HSE06 on r²SCAN geometries gives an O atom (neighbours Zn at 2.09 Å (which has 4 O), In at 2.12 Å (5 O), Zn at 2.12 Å (4 O), In at 2.14 Å (6 O); 2.45 Å from the defect) at an O vacancy holding one H (charge +1; as H on metal; the missing O was bonded to 1 In and 2 Zn; nearest metals Zn at 1.9 Å, In at 2.0 Å, Zn at 2.0 Å, In at 3.2 Å and Zn at 3.3 Å) in amorphous indium zinc oxide with an atomic In:Zn ratio of 1:2 (remark: such values missed their lab check; a learned potential made the glass) a ¹⁷O quadrupole coupling C_Q (eQV_zz/h) of 2.13 MHz and an EFG asymmetry parameter η of 0.85.
CCSD(T)//ωB97X-D3(BJ) gives the gas-phase dissociation CHF2OCH3 → CHF2O + CH3 (parent molecule: difluoromethyl methyl ether) (remark: not checked against measurements) a bond cleavage energy at 0 K of 3.92 eV.
rev-vdW-DF2//r²SCAN+rVV10 gives the etch step *WF3 + *F → WF4(g) (the W is an adatom, and takes F from the terrace) on F-covered W(110) (0.9 F atoms per nm² on the terrace) (1.13 nm² surface cell) (remark: not checked against measurements; a structure isn't fully relaxed) an effective barrier including desorption, defined as the largest rise from any state to a later state of 4.59 eV.
PBEsol (partly with r²SCAN force constants) + T-matrix and Boltzmann transport predicts that cobalt substituting for boron in zincblende boron nitride (defect conc. 1E20/cm3, q = -1, 3 unpaired e⁻, excl. free-carrier scattering) (remark: the same calculation in r2SCAN missed its lab check on dopants that give free carriers; the defect's scattering is probably a little low; leaves out scattering by the defect's spin or reorientation) has a κ$_{L}$ (300 K, boundary MFP 20 nm) of 57.2 W/mK, a κ$_{L}$ (300 K, boundary MFP 100 nm) of 138 W/mK and a κ$_{L}$ (300 K, boundary MFP 1000 nm) of 235 W/mK.
PBEsol + dilute-defect thermodynamics with r²SCAN vibrations gives a nickel-site vacancy in nickel monoaluminide (NiAl) (space group Pm$\bar{3}$m, #221) (remark: the same calculation in r2SCAN missed its lab check on diffusion in compounds) a log10 of the equilibrium defect concentration per lattice site at 400 °C in the stoichiometric crystal of -5.3, a log10 of the equilibrium defect concentration per lattice site at 400 °C with 0.2 at.% excess Al of -2.4 and a log10 of the equilibrium defect concentration per lattice site at 400 °C with 0.2 at.% excess Ni of -6.8.
B2GP-PLYP-D3(BJ)//ωB97X-D3(BJ) predicts that dissociative ionization of gaseous Ge(NH$_{2}$)$_{2}$ by electron impact to give Ge(NH$_{2}$) + NH$_{2}$⁺ + 2 e⁻ (remark: not checked against measurements) has a thermodynamic energy threshold E$_{thr}$ at 0 K of 14.67 eV.
optB88-vdW//rev-vdW-DF2 gives atomic N adsorbed on Al-terminated θ-CuAl2(001) (remark: the same calculation in rev-vdW-DF2 missed its lab check) a formation energy (reference species: NH$_{3}$(g), H$_{2}$(g)) of -0.86 eV.
rev-vdW-DF2 gives SiClCH2CHCH2 on Si-terminated CoSi2(111) (remark: this method missed its lab check) a ΔE$_{f}$ [CH$_{4}$(g)/SiH$_{4}$(g)/HCl(g)/H$_{2}$(g) reference] of 0.91 eV.
scalar-relativistic MP2 predicts that the C + I system (two neutral atoms in free space) (lowest-energy spin-unrestricted solution found) (remark: unlike r2SCAN's) has a difference between the numbers of majority- and minority-spin electrons at 1 Å of 1.
hybrid DFT (HSE06) predicts that P on O's site in alpha-Al2O3 (space group R-3c) (in its lowest form at each charge) (remark: not checked against measurements) has a relaxation volume of the defect with charge 0 of 16.5 Å^3.
DFT-PBEsol predicts that Cu replacing Mo at the (211) twin in C11b-structured MoSi$_{2}$ (one segregated atom for every 0.85 nm² of boundary) (remark: not checked against measurements) has a solute binding energy at the most stable site relative to a substitutional site in bulk MoSi$_{2}$, negative if bound of -0.97 eV.
B2GP-PLYP-D3(BJ)//ωB97X-D3(BJ) predicts that the dissociative attachment of a free electron to PtBr$_{2}$(CO)$_{2}$ (gas phase, products PtBr(CO)$_{2}$⁻ and Br) (remark: not checked against measurements) has a thermodynamic energy threshold E$_{thr}$ at 0 K of -0.44 eV.
r²SCAN+rVV10 gives AsH$_{3}$/α-cristobalite SiO$_{2}$(101), surface groups: 2.4 OSiMe3 nm⁻² + 2.4 OH nm⁻² (undissociated, 0.61 molecules/nm²) (remark: one of several forms of this termination) a deformation energy of the surface of 0.04 eV, an E$_{def}$(adsorbate) of 0.00 eV, an interaction energy of the deformed adsorbate and surface of -0.37 eV, a ΔE$_{c}$,nl on adsorption (nonlocal dispersion term) of -0.22 eV, a zero-point vibrational energy difference upon adsorption of 0.05 eV and a highest harmonic wavenumber of the adsorbate of 2226 1/cm.
harmonic transition-state theory on RPBE//rev-vdW-DF2 predicts that the loss of one H atom from adsorbed CNH$_{2}$ to the Ru(0001) surface, leaving CNH* and H* has a base-10 logarithm of the forward reaction rate constant in s⁻¹ at 200 °C of 2.6, a base-10 logarithm of the forward reaction rate constant in s⁻¹ at 300 °C of 4.6, a base-10 logarithm of the forward reaction rate constant in s⁻¹ at 400 °C of 5.9 and a base-10 logarithm of the per-site reverse rate constant in s⁻¹ at 300 °C and unit coverages of 4.5.
r²SCAN+rVV10 predicts that one He atom in amorphous HfSiO4 (at one cell's bottleneck, in a ring of 2 Hf, 4 Si and 6 O atoms, centred 1.93 Å from the nearest atom of the undisturbed glass, closest contact He to O 2.18 Å) (remark: not checked against measurements; a learned potential made the glass) has a permeation activation energy E$_{P}$ (maximum along the most favorable pathway through the glass, measured from the free gas) of 0.50 eV, a bottleneck energy of the easiest diffusion path through the glass, relative to the most stable site of 0.52 eV and a ΔE$_{ZPE}$ for the barrier to permeation of 0.05 eV.
ωB97M-V//ωB97X-D3(BJ) predicts that the gas-phase dissociation GaBr3(NHMe2)⁺ → GaBr2(NHMe2)⁺ + Br (remark: not checked against measurements) has a dissociation energy at 0 K of 0.80 eV.
hybrid DFT (HSE06) predicts that V_N near the Si$_{3}$N$_{4}$/GaN interface on the polar faces of GaN (6.0-Å depth in GaN relative to interface 2, (000$\bar{1}$) (N-polar) GaN face adjoining Si$_{3}$N$_{4}$, bonded to 4 Ga atoms) (remark: one site in one model; this method missed its lab check) has a mass-weighted structural difference between the equilibrium geometries in charge states +3 and +1 of 7.4 amu^½ Å.
DFT (r2SCAN) predicts that carbon incorporated interstitially at the asymmetric Σ75 (3 $\bar{4}$ 0)/(2 $\bar{1}$1 10) interface between CsCl-type RuAl grains misoriented by 52.2° (rank 2 among 125 sites, lowest MLIP energy first, solute density 0.75 nm⁻²) (remark: not checked against measurements) has a segregation energy (segregated site minus most favorable site in bulk RuAl) of -1.48 eV.
rev-vdW-DF2//r²SCAN+rVV10 predicts that the reaction Cl* + H* → HCl(g) (recombinative desorption) at neighbouring atoms of two dimers in one row (Ge-Cl and Ge-H) on otherwise clean Ge(001)-(2×1) with the first atom dimerised to one C atom (2.56 nm² surface cell) (remark: r2SCAN+rVV10 missed its lab check on barriers; its electronic state is in doubt) has a forward activation energy of 1.39 eV.
r²SCAN+rVV10 gives polar orthorhombic (Pca21) HfO2 with Ce on 6.25% of the cation sites ((111) film at 0% biaxial strain, one quasi-random Hf30Ce2O64 cell) a mean Born effective charge on Ce atoms of 5.46 e, a mean Born effective charge on Hf atoms of 5.24 e and a mean Born effective charge on O atoms of -2.63 e.
ωB97X-D3(BJ) predicts that gaseous W(CO)(PH3)⁻ (doublet, anion of: carbonyl(phosphine)tungsten) has a distance between the tungsten and carbon atoms of 1.874 angstrom, a distance between the tungsten and phosphorus atoms of 2.297 angstrom and an angle subtended at W by C and P of 75 °.
transition-state theory with Eckart tunneling on r²SCAN-D4//ωB97X-D3(BJ) predicts that the gas-phase ligand exchange MoO2Cl2 + Si2H6 → MoH(O)2Cl + SiH3SiH2Cl (remark: not checked against measurements) has a common logarithm of the high-pressure limiting rate coefficient in cm³ molecule⁻¹ s⁻¹ at 100 °C of -29.6, a common logarithm of the high-pressure limiting rate coefficient in cm³ molecule⁻¹ s⁻¹ at 200 °C of -26.4, a common logarithm of the high-pressure limiting rate coefficient in cm³ molecule⁻¹ s⁻¹ at 300 °C of -24.3 and a common logarithm of the high-pressure limiting rate coefficient in cm³ molecule⁻¹ s⁻¹ at 400 °C of -22.7.
rev-vdW-DF2 predicts that (CH$_{3}$)$_{3}$CN-covered Si-terminated tetragonal WSi$_{2}$(112) (surface cell area 1.66 nm²) has an electron work function at a surface coverage of 2.4 nm⁻² of 3.38 eV, a q$_{Bader}$ per adsorbate (average, 2.4 nm⁻²) of -1.46 e, an electron work function at a surface coverage of 4.2 nm⁻² of 3.53 eV and a q$_{Bader}$ per adsorbate (average, 4.2 nm⁻²) of -1.40 e.
LAK on r²SCAN geometries predicts that an O atom (neighbours Ga at 1.85 Å (which has 3 O), Zn at 2.03 Å (5 O), In at 2.26 Å (6 O), In at 2.33 Å (5 O); 2.81 Å from the defect) at an O vacancy holding one H (charge +1; as H on metal; the missing O was bonded to 2 In, 1 Ga and 1 Zn; nearest metals Ga at 1.9 Å, In at 2.4 Å, In at 2.5 Å, Zn at 2.6 Å and In at 3.4 Å) in amorphous multicomponent oxide with In, Ga and Zn cations in a mole ratio of 3:1:1 (remark: such values missed their lab check; a learned potential made the glass) has a ¹⁷O quadrupole coupling C_Q (eQV_zz/h) of -3.23 MHz and an EFG asymmetry parameter η of 0.60.